With DFT-r2SCAN, we obtain for vanadium replacing Ni in Ni₂In₃ (space group P3̄m1, No. 164) (1 of 12 replaced) an energy of substitution of 1.25 eV. With HSE12, we obtain for the (100) surface of HfMoO₄ (space group Cmmm, No. 65) (13.4 Å thin film) a magnetic moment of 0.33 Bohr magnetons per atom.